crystal, space group, case, theory, remark, surface formation energy [J m⁻²]
FePt₃Ga(010) surface, C2/c, 14.5 Å film, HSEsol, doubtful: it includes the strain energy of another functional's geometry, 2.19